C14H17N3O2 (P-1) by r2SCAN+rVV10 -> m_h* (2° from c) 3.5 mₑ, effective mass of holes at an angle of 11° to [1−10] 18 mₑ
IrLa6Cl11 (C2/m, monoclinic) by r2SCAN+rVV10 -> m_h* (∥ c) 1.8 mₑ, m_h* (⊥ bc plane) 46 mₑ